Simulation summary

EV93 run on La₂MoO₆ (I4̄2m, no. 121), under 12 GPa finished: median energy of the optical transitions = 8.070 eV
PBEsol run on O₈V₂W (P1, no. 1) finished: median energy of the optical transitions = 4.833 eV
r2SCAN run on GeO₈P₂Sr (C2/m, no. 12), (001) biaxial strain, ε = +1.2% finished: median energy of the optical transitions = 12.94 eV, energy relative to the unstrained cell = 2.304 meV/atom, mean in-plane stress, positive in tension = 2.880 GPa
PBEsol run on F₆GeMg (P3̄1c, no. 163) finished: median energy of the optical transitions = 14.33 eV
r2SCAN run on AsO₈VY₂ (I4̄, no. 82) finished: median energy of the optical transitions = 8.408 eV
HSE06+BSE run on CaSiF6 (R-3) finished: median energy of the optical transitions = 13.45 eV
PBEsol run on Ag₂Li₂S₄Ti (I4̄2m, no. 121), [001] axis strained by +2%, remaining dimensions unchanged finished: median energy of the optical transitions = 4.073 eV, energy relative to the unstrained cell = 1.307 meV/atom, uniaxial stress, positive in tension = 1.186 GPa
PBEsol run on CaTiP2O8 (C2/m), +3.6% biaxial strain in the (100) plane, other dimensions held finished: median energy of the optical transitions = 7.653 eV, mean in-plane stress, positive in tension = 6.937 GPa
mTASK run on 4H-SnS2 (P63mc), +2% uniaxial strain along [11-20] finished: median energy of the optical transitions = 7.219 eV
PBEsol run on O₆SrTeZr (P312, no. 149), under 9 GPa finished: median energy of the optical transitions = 9.038 eV
SCAN+rVV10 run on Ga₂S₂SeTeZn (P1, no. 1), uniaxially strained by +0.8% along [001] finished: median energy of the optical transitions = 5.382 eV
G0W0+BSE run on wolframite InNbO₄, [010] axis strained by +1.5%, remaining dimensions unchanged finished: median energy of the optical transitions = 8.028 eV
r2SCAN run on IrLa₆O₁₂ (R3̄, no. 148) (remark: doubtful: two programs disagree under PBEsol) finished: median energy of the optical transitions = 6.988 eV
r2SCAN run on K2NiF4-type Ca₂GeO₄ finished: median energy of the optical transitions = 9.855 eV
r2SCAN run on F₅GaGe (C2/c, no. 15) finished: median energy of the optical transitions = 9.539 eV
rev-vdW-DF2 run on S₅V₂ (Pmmn, no. 59) finished: median energy of the optical transitions = 2.084 eV
LDA run on K2PdH3Cl (Amm2) finished: median energy of the optical transitions = 5.782 eV
TASK run on chalcopyrite As₂MgSi finished: median energy of the optical transitions = 5.468 eV
PBEsol run on Hf₂O₈SiZr (P4̄2m, no. 111) finished: median energy of the optical transitions = 8.976 eV
B1WC run on AgGaO₈SSe (C2/m, no. 12), C2/m ordering, 100% unlike pairs finished: median energy of the optical transitions = 11.92 eV
r2SCAN run on YLuN2 (P-3m1), at 8 GPa finished: median energy of the optical transitions = 3.657 eV
r2SCAN run on BrCl₃CsFr₃ (Amm2, no. 38) finished: median energy of the optical transitions = 10.97 eV
TASK run on BaO₈Sr₃ (Pmm2, no. 25) finished: median energy of the optical transitions = 11.73 eV
r2SCAN run on BiCs₆SbSe₆ (R3m, no. 160), lattice parameters set to Cs₆BiSbTe₆ values finished: median energy of the optical transitions = 5.465 eV